DFT results

Compound & Symmetry & System & Functional & Result \\
\hline
WPtCu & P4/nmm & (100) surface, 4.1 Å film & DFT (LDA) & density of states within about 0.2 eV of the Fermi level 0.833 states/eV per atom \\
Sr2AgAuBi2 & P-4m2 & - & DFT (r2SCAN) & volume 30 Å³ per atom \\
MoIr₂ (010) surface & Cmcm, #63 & 14.3-Å-thick slab & hybrid DFT (HSE06) & work function 5.5 eV \\
Ti₂NiAl₃ (101̄0) surface & P6₃/mmc, #194 & 8.8-Å-thick slab & DFT (PBEsol) & density of states within about 0.2 eV of the Fermi level 1.046 states/eV per atom; spin polarisation near the Fermi level -2.91 %; largest spin moment on one atom 0.482 μB \\